monoclinic Fe2PdNiB4 [Pm, monoclinic] by LDA → mean distance between the palladium site and the 7 closest atoms 2.216 Å
FeCoPd2B4 [Pm] by LDA → mean distance between the palladium site and the 7 closest atoms 2.358 Å